Q: What does r2SCAN meta-GGA give for rhombohedral CaNi4O8 [R-3m] (remark: doubtful: the average over energy may be far from the value at the Fermi level itself, and can even change the other way)?
A: The density of states N(E) averaged over approximately E_F ± 0.4 eV is 0.293 states/eV per atom and the spin polarization P close to the Fermi level is 12.82 %.